Calculated properties

crystal & symmetry & theory & lowest optical phonon at the zone centre (negative if imaginary) [cm⁻¹] \\
\hline
rhombohedral BaCuZn$_2$ & R3m & PBEsol & 51.93 \\